Simulation summary

CaOCl (space group C2/m, No. 12) by rev-vdW-DF2 -> volume 19 Å³ per atom
RbCdYBr5Cl (space group P1, No. 1), uniaxial strain ε = +1% along [001] by r2SCAN+D3(BJ) -> mean electronic relative permittivity 2.856, long-wavelength refractive index (mean over directions) 1.690
ScCu4In (space group F-43m, No. 216) by r²SCAN -> density 7.938 g/cm³, mean distance to the nearest neighbour 2.624 Å, lattice constant a 7.023 Å, mean distance from the Sc site to its 16 nearest neighbours 2.944 Å
ilmenite ZnSnO3, uniaxial strain ε = +1.2% along [0001] by HISS (remark: without LO-TO splitting) -> highest zone-center phonon frequency 677 cm⁻¹